Calculated properties

Compound, Space group, Case, Functional, Remark, Result
GeO2 (germanium(IV) oxide), C2/m, "(0 0 1) surface, t_film = 10.5 Å", HSE06, -, surface energy γ 0.57 J/m²
Sc2Mo2BC2, P1, -, r2SCAN, -, formation enthalpy -0.46 eV per atom
Gd2Si2O7 (gadolinium disilicate), C2/m, -, r2SCAN, -, largest atomic spin magnetic moment 6.921 Bohr magnetons
F2 Mn2 O1 Se2 Sr2, I4/mmm, "Cl_Se center, 1 of 8 replaced", MS1, doubtful, net magnetic moment of the simulation cell (spin only) 0.004 Bohr magnetons; largest atomic spin magnetic moment 4.301 Bohr magnetons
Ir1 La2 Mg4 Rh1, Amm2, -, optB88-vdW, -, D(E) averaged from about 0.4 eV below to about 0.4 eV above E_F 0.657 states/eV per atom
In4AlAsSb4, Imm2, -, SevenNet-0+D3(BJ) (machine-learned potential), -, formation enthalpy -0.07 eV per atom
As2 Ba1 Ca1 Zn1, Cmc21, "(1 1 0) surface, t_film = 16.7 Å", HSEsol, -, theoretical E_gap 1.37 eV
Co5 Ru2, -, "thin (0001)-oriented layer, around 14 Å thick, {111} surface in the parent cubic setting, substitutional Cu on the outermost Ru sites", HISS, -, D(E) averaged from about 0.2 eV below to about 0.2 eV above E_F 0.208 states/eV per atom; spin polarization around the Fermi energy 7.53 %; largest atomic spin magnetic moment 2.272 Bohr magnetons
Co1 Pd1 Sn2, P-3m1, "(10-10) surface, t_film = 6.8 Å", r2SCAN, -, D(E) averaged from about 0.2 eV below to about 0.2 eV above E_F 0.625 states/eV per atom
tetrataenite (NiFe), -, "Nb_Ni center, 1 of 16 replaced", r2SCAN, -, D(E) averaged from about 0.4 eV below to about 0.4 eV above E_F 0.638 states/eV per atom; spin polarization around the Fermi energy -54.97 %; largest atomic spin magnetic moment 2.929 Bohr magnetons
Hf2Ni4ZnIn, P-3m1, -, r2SCAN, -, unit-cell edge length a 4.162 angstrom; cell length c 7.939 angstrom; theoretical density 10.76 g/cc; nearest-neighbor distance averaged over all atoms 2.530 angstrom; shortest interatomic distance 2.495 angstrom
Pt1 Sn1 Y1, P31m, "La_Y center, 1 of 9 replaced", HSE06, -, D(E) averaged from about 0.4 eV below to about 0.4 eV above E_F 0.258 states/eV per atom
La3 O7 Rh1, Cmcm, -, HSE06, doubtful, theoretical E_gap 0.97 eV
Co3Pd2CuSe8, R3m, "Bi substituting for Pd (4-fold site), 1 in 4", r2SCAN, -, "unit-cell edge length a 7.202 angstrom; cell length c 18.30 angstrom; doped-site bond distance d_avg, averaged over the 4 nearest neighbours 2.706 angstrom; ΔV/V (per-atom volumes) 5.430 %"
Pb3S2Te, C2/c, -, r2SCAN-L, doubtful, electron effective mass m* 0.17 m_e
F1 Se1 Zn1, C2, "(1 0 0) surface, t_film = 10.2 Å", PBEsol, -, surface energy γ 0.36 J/m²